Calculations on Al4 Ir2 Ni1 Ru1(110) in P4mm (t_film = 4.2 Å) with r2SCAN+rVV10 yield a vacuum work function of 4.95 eV.

Calculations on Co2 Ge2 Ni1(11-20) in P-6m2 (t_film = 5.8 Å) with r²SCAN (remark: not the ground state) yield a vacuum work function of 4.85 eV.

Calculations on Cu2 Nb1 Zn3(110) in P4/mmm (t_film = 8.0 Å) with HSE06 yield a vacuum work function of 4.27 eV.

Calculations on a nanosheet of Mo3 S4 Se4 Ta1 in Pm (2-layer-thick film) with HSE06+D3(BJ) (remark: doubtful) yield a vacuum work function of 5.67 eV.

With vdW-DF, we obtain for a thin (100)-oriented layer of Ag2 Cu1 Mg1 (thickness ≈ 10 Å, indexed as {110} in the underlying tetragonal cell, Cd substituted for the outermost Ag) a vacuum work function of 3.56 eV.

Calculations on the (100) surface of PrIr2Ge2 in P4/nmm (4.2 Å film) with PBEsol+SOC yield a vacuum work function of 3.71 eV.

With PBEsol, we obtain for Fe1 Sc5 Zn4(110) in P4/mmm (t_film = 4.6 Å) a vacuum work function of 3.36 eV.

Calculations on the (10-10) surface of Sc2Co3Si in P63/mmc (8.6 Å film) with PBEsol yield a vacuum work function of 3.62 eV.

With PBEsol, we obtain for Au4 Cu2 Zn3(010) in C2/m (t_film = 7.6 Å) a vacuum work function of 4.71 eV.

With r²SCAN, we obtain for Au1 Cu1 Pd1 Sn2(11-20) in P3m1 (t_film = 8.8 Å) a vacuum work function of 4.54 eV.

With r²SCAN, we obtain for Mo1 Pt4(100) in I4/m (t_film = 9.3 Å) a vacuum work function of 5.27 eV.

Calculations on Cu1 P2 Zr1(100) in P4/nmm (t_film = 7.1 Å) with PBEsol yield a vacuum work function of 4.58 eV.

Calculations on a thin (110)-oriented layer of Ga1 Ni2 Zr1 (thickness ≈ 8 Å) with LDA yield a vacuum work function of 4.08 eV.

Calculations on the (010) surface of NbW in Amm2 (11.2 Å film) with r²SCAN yield a vacuum work function of 3.84 eV.

Calculations on ordered Ba0.5Ca0.5F(10-10) in R-3m (t_film = 11.3 Å) with r²SCAN yield a vacuum work function of 2.41 eV.

Calculations on a thin (11-20)-oriented layer of As2 Mg2 Y1 (approximately 11 Å thick, indexed in the unit cell of the ordered structure) with HISS+SOC yield a vacuum work function of 3.27 eV.